First-principles data

[PBEsol] trigonal Te (P3121), (0001) surface, 11.9 Å film: ionization potential (IP) = 5.23 eV [experimental value: Te (P3121): ionisation energy 4.9 eV (photoemission threshold)]
[PBEsol] Cs2AgYCl6 (I4/mmm), substitutional Te on the Cl site (Te_Cl), 1 in 18: a-axis lattice constant = 7.445 angstrom, c = 10.87 angstrom, average distance from the impurity site to the 2 nearest atoms = 2.835 angstrom, change in cell volume per atom = 2.143 %
[HSE06@PBE] 3C-SiC, (1 1 0) surface, 7.7 Å film, hydrogen-capped: EA = 2.68 eV
[PET-OMat-S (machine-learned potential)] PtNi4Al5 (P4/mmm): formation energy from the elements = -0.71 eV/atom
[r²SCAN] CaMgHf2P4 (P4/mmm), neutral Mg antisite on the Hf site (Mg_Hf), 64-atom cell, from the pure elements: formation enthalpy = 2.28 eV
[PBEsol] PtTe2, sheet: EA = 4.00 eV
[PBEsol] HfMoAs4 (Cm), (010) surface, 10.1 Å film: surface energy per unit area = 1.65 J/m2
[PBE] PtAl4 (I4/m), (1 1 0) surface, 4.4 Å film: D(E) averaged from about 0.2 eV below to about 0.2 eV above E_F = 0.568 states/eV per atom